## Pr₂Cu₅Al₅ (space group Pmmm)
r2SCAN results
remark: 4f moments left out
magnetization M: 0.0 μB per atom

## Na3Au2Bi3 (space group Cmcm)
r2SCAN results
magnetization M: 0.0 μB per atom

## V₃W₃B₈ (space group Pmm2)
r2SCAN results
remark: the magnetic order is undecided
magnetization M: 0.0 μB per atom

## NaPd₂Ag (space group I4/mmm)
r2SCAN results
magnetization M: 0.0 μB per atom

## Li2BaSe2 (space group P-3m1)
r2SCAN results
magnetization M: 0.0 μB per atom

## Ti₃SnO₈ (space group Cmmm)
r2SCAN+rVV10 results
magnetization M: 0.0 μB per atom

## Li₅BaAg₂ (space group Immm)
r2SCAN+rVV10 results
magnetization M: 0.0 μB per atom

## C-type Er₂Si₂O₇
HSE06 results
remark: 4f moments left out
magnetization M: 0.0 μB per atom

## 1T'-TaTe₂ (space group C2/m)
optB86b-vdW results
magnetization M: 0.0 μB per atom

## HoZr₂Pb (space group Cmcm)
r2SCAN results
remark: 4f moments left out
magnetization M: 0.0 μB per atom

## PbLa₂₄Ti₁₁O₆₀ (space group Pm)
r2SCAN results
magnetization M: 0.0 μB per atom

## Ag₂PdF₄ (space group I4/mmm)
r2SCAN+rVV10 results
magnetization M: 0.0 μB per atom

## Cu₁₆Zn₇MnSn₈S₃₂ (space group I-4)
r2SCAN results
remark: the magnetic order is undecided
magnetization M: 0.1 μB per atom

## AuAl₁₅Bi₈As₈ (space group C2)
r2SCAN+rVV10 results
magnetization M: 0.0 μB per atom

## LiLaO₂ (space group P2₁/c)
r2SCAN results
magnetization M: 0.0 μB per atom

## La₂NiP (space group Cmcm)
r2SCAN results
magnetization M: 0.0 μB per atom